DFT results

## symmetric Σ5 [001] tilt grain boundary on the (310) plane of CsCl-type NiAl containing Mn in place of Ni, boundary loaded with 1.29 solute atoms per nm²
PBEsol results
remark: not checked against measurements
segregation energy at the most favourable site relative to the corresponding bulk NiAl site, negative if bound: -0.43 eV